Computed values

* a-Al2O3 with a surface OH coverage of 7.2 per nm², reaction O-H* + MoCl5 → O-MoCl4* + HCl at a full inhibitor layer of ethanethiol (bound by EtSH + OH* → C2H5S* + H2O; 4.5 per nm²), less one molecule per cell,, A = 1.11 nm² per cell: HSE06-D3(BJ)//r2SCAN+rVV10 (remark: not checked against measurements; one patch of a glass that a learned potential made; the slab has a lower form) ΔE‡ relative to the separated reactants -0.78 eV, activation energy from the adsorbed state 0.79 eV, change in transition-state energy due to the inhibitor (inhibited − uninhibited, most favorable site on each) 0.67 eV, adsorbed-product state energy with respect to the isolated reactants -1.61 eV, ΔE_rxn (separated reactants → separated products) -1.44 eV
* the gas-phase reaction Si(vinyl)Cl3 → SiHCl3 + C2H2: ωB97M(2)//PBE0-D3(BJ) (remark: not checked against measurements) enthalpy of reaction at 298 K 187.6 kJ mol⁻¹
* InGaZnO4 (space group P2/m), Ir on Ga's site, Ga and Zn ordered in rows, charge +3, spin 1/2, about Cs symmetry, nucleus: In with 6 O at 2.15 to 2.33 Å, 3.73 Å from the atom with the most spin: DD-PBE0 on HSE06 geometries e²Qq/h of ¹¹⁵In 217 MHz, local spin population from Voronoi analysis -0.001 electrons
* bare Pt(111), reaction MoO2Cl2 → MoO2Cl* + Cl* at a full inhibitor layer of trimethoxy(propyl)silane (bound by Si(nPr)(OMe)3 → SiC6H15O3* + ½ H2; 1.8 per nm²), 1.67 nm² cell, gas at 10 Pa: transition-state theory on optB88-vdW//r2SCAN+rVV10 (remark: not checked against measurements; from a constrained structure, not a true saddle; the product can fall back, so it assumes a further step that takes 1 s; the top may be a constrained point on the way into the layer; with estimated vibrations) log10 of the net turnover frequency in s⁻¹ at 250 °C, neglecting competing reactions -4.1, log10 of the net turnover frequency in s⁻¹ at 400 °C, neglecting competing reactions -6.1, log10 of the net turnover frequency in s⁻¹ at 550 °C, neglecting competing reactions -7.3